Calculated properties

formula & space group & case & method & remark & result \\
\hline
IrPtSi₂ & Pmc2₁ & - & LDA & - & N(E) within ~0.2 eV of E_F 0.155 states/eV per atom \\
NaTl-type LiZn & Fd-3m & (111) surface, 10.7 Å film & PBE+D3(BJ) & doubtful: the k-mesh, or the interpolation on it, may be too coarse & N(E) within ~0.2 eV of E_F 0.371 states/eV per atom \\
(111) Al₃Cu surface & Pm3̄m & d_slab = 11.4 Å & PBE & doubtful & N(E) within ~0.2 eV of E_F 0.388 states/eV per atom \\
Ca₂GePd₂ & Fdd2 & - & PBEsol & - & N(E) within ~0.2 eV of E_F 0.324 states/eV per atom \\
WMoGe2Si2 & Amm2 & (010) surface, 7.0 Å film & PBE & - & N(E) within ~0.2 eV of E_F 0.694 states/eV per atom \\
(100) Si₄VW surface & C2/m & d_slab = 15.7 Å & PBE & - & N(E) within ~0.2 eV of E_F 0.577 states/eV per atom \\
(100) CoNiRu surface & P2₁/m & d_slab = 8.7 Å & PBEsol & - & N(E) within ~0.2 eV of E_F 1.583 states/eV per atom; near-E_F spin polarization -16.95 %; highest spin moment of any atom 1.427 Bohr magnetons \\
Zr2InC MAX phase & P63/mmc & (11-20) surface, 8.3 Å film & r²SCAN+rVV10 & - & N(E) within ~0.2 eV of E_F 0.718 states/eV per atom \\
Fe & Fm-3m & (111) surface, 3.9 Å film & PBEsol & doubtful & N(E) within ~0.2 eV of E_F 1.948 states/eV per atom \\
hcp Cd & - & - & PBEsol & - & N(E) within ~0.2 eV of E_F 0.265 states/eV per atom \\
(010) NiPt₅Si₃ surface & Amm2 & d_slab = 16.9 Å & r2SCAN & - & N(E) within ~0.2 eV of E_F 0.222 states/eV per atom \\
Se₆TaTi₂ & C2/m & 2D form, layer count 2 & r²SCAN+rVV10 & - & N(E) within ~0.2 eV of E_F 0.415 states/eV per atom \\
YCu & Pm-3m & (110) surface, 14.5 Å film & PBEsol & - & N(E) within ~0.2 eV of E_F 0.750 states/eV per atom \\
(112̄0) hexagonal B₂Ta surface & - & d_slab = 4.6 Å & rev-vdW-DF2 & - & N(E) within ~0.2 eV of E_F 0.314 states/eV per atom \\
AlCo & R3̄m & - & PBEsol & - & N(E) within ~0.2 eV of E_F 0.919 states/eV per atom; Fermi velocity averaged over the Fermi surface 3.378 10⁵ m/s; near-E_F spin polarization -29.37 %; highest spin moment of any atom 0.662 Bohr magnetons \\
(110) Cu₃Ni surface & Pmmm & d_slab = 6.2 Å & PBE & doubtful & N(E) within ~0.2 eV of E_F 0.502 states/eV per atom \\
(100) O₅Ti₄ surface & I4/m & d_slab = 9.9 Å & PBE & - & N(E) within ~0.2 eV of E_F 0.374 states/eV per atom \\
(101̄0) GePd₆Si₂ surface & P6̄2m & d_slab = 5.7 Å & PBEsol & - & N(E) within ~0.2 eV of E_F 0.313 states/eV per atom \\
(001) alpha-Sn surface & - & H-terminated 19.9 Å slab & LDA & doubtful & N(E) within ~0.2 eV of E_F 0.031 states/eV per atom \\
(110) MoReS₂Te₂ surface & Imm2 & d_slab = 15.3 Å & rev-vdW-DF2 & - & N(E) within ~0.2 eV of E_F 0.325 states/eV per atom \\
(112̄0) CoO₂Pd delafossite surface & - & d_slab = 7.0 Å & LDA & - & N(E) within ~0.2 eV of E_F 0.553 states/eV per atom \\
Heusler VMn2Al & Fm-3m & (110) surface, 6.2 Å film & PBE & doubtful & N(E) within ~0.2 eV of E_F 0.934 states/eV per atom; near-E_F spin polarization -23.07 %; highest spin moment of any atom 2.666 Bohr magnetons \\
(100) GeSbTi surface & P4/nmm & d_slab = 3.7 Å & PBEsol & - & N(E) within ~0.2 eV of E_F 0.866 states/eV per atom \\
EuGe2-type CaSi2 & P-3m1 & - & LDA & - & N(E) within ~0.2 eV of E_F 0.182 states/eV per atom; Fermi velocity averaged over the Fermi surface 6.521 10⁵ m/s \\